- Cu₂Ti₃O₈ in C2/m, niobium incorporated on the titanium sublattice (site 1 of 2), 1 in every 6 substituted: r2SCAN+D3(BJ)-ATM (remark: not the ground state) total magnetization of the cell 3 μB, largest local magnetic moment (spin contribution) 0.582 μB
- InGaAl₂O₆ in R3̄, neutral gallium on the aluminum site, periodic cell with 40 atoms: AM05 calculated largest spacing between adjacent energy levels near the Fermi level 3.057 eV, calculated energy separation between the highest filled and lowest empty states 3.057 eV
- CoNi₂Cu in R3̄m: HSE06 hybrid DFT (remark: doubtful: the run may have ended in a false, metastable or unconverged electronic or spin state) net spin moment 0.88 μB/atom
- SrMgH₄ in Cmc2₁, (010) surface plane, slab thickness = 19.9 Å: sX-LDA calculated minimum direct band gap 3.613 eV
- CdZn₂STe₂ in C222, neutral zinc monovacancy, periodic cell with 24 atoms: HSE06 hybrid DFT (remark: doubtful: the run may have ended in a false, metastable or unconverged electronic or spin state) calculated largest spacing between adjacent energy levels near the Fermi level 0.866 eV, calculated energy separation between the highest filled and lowest empty states 0.000 eV
- MgGa2HfO6 in R3: RPA@r2SCAN formation enthalpy -2.76 eV/atom
- Nb₂Fe₃Co in R3̄m, gallium incorporated on the cobalt sublattice, 1 in every 4 substituted: SevenNet-0 (machine-learned potential) ΔE_sub -0.35 eV
- Y₂ScGe₂ in P4/mbm: HISS density of states within about 0.2 eV of the Fermi energy 0.550 states/eV per atom